Computed values

1. H-terminated Si(110) (one H per top-layer Si atom), reaction Si-H* + BuSH → Si-SBu* + H2 (BuSH = butanethiol), 10 Pa gas pressure, 1.25 nm² cell: transition-state theory on r2SCAN+rVV10 (remark: this method missed its lab check on sticking probabilities; with estimated vibrations) kB T² d ln k/dT for the reaction from the adsorbed state at 250 °C 1.69 eV, log10 of the forward prefactor in s⁻¹ at 250 °C, with the adsorbed state as the initial state 11.8, log10 of the first-order rate constant for reaction of the adsorbed species, in s⁻¹, at 250 °C -4.4, log10(k_rev/s⁻¹) at 250 °C -6.8, log10 of the probability of reaction per gas-surface collision at 250 °C -18.3
2. amorphous SiO2 surface bearing 4.1 OH groups per nm², reaction C4H12NSi* + H2 → C4H13NSi + H* at a full inhibitor layer of bis(dimethylamino)dimethylsilane (bound by SiMe2(NMe2)2 + H* → SiC4H12N* + C2H7N; 2.1 per nm²), 10 Pa gas pressure, 1.45 nm² cell: transition-state theory on optB88-vdW//r2SCAN+rVV10 (remark: r2SCAN+rVV10 missed its lab check on layers' densities and losses; one patch of a glass that a learned potential made; the slab has a lower form) kB T² d ln k/dT for the reaction from the adsorbed state at 250 °C 2.55 eV, log10 of the first-order rate constant for reaction of the adsorbed species, in s⁻¹, at 250 °C -13.3, log10(k_rev/s⁻¹) at 250 °C -1.5, Ea,des of the gaseous product at 250 °C (Arrhenius) 0.76 eV, log10 of the first-order rate constant for desorption of the gaseous product in s⁻¹ at 250 °C 9.8, log10 of the probability of reaction per gas-surface collision at 250 °C -26.6